C<sub>14</sub>H<sub>10</sub>N<sub>2</sub> (space group P2<sub>1</sub>/c) by r²SCAN+rVV10 -> shortest H–N distance 1.01 Å, shortest C–H distance 1.08 Å, shortest C–N distance 1.38 Å, shortest C–C bond length 1.39 Å
SrFeSi (space group P4/nmm) by r²SCAN+rVV10 -> mean atoms-in-molecules (AIM) charge on Sr 1.21 e, mean atoms-in-molecules (AIM) charge on Fe 0.01 e, mean atoms-in-molecules (AIM) charge on Si -1.22 e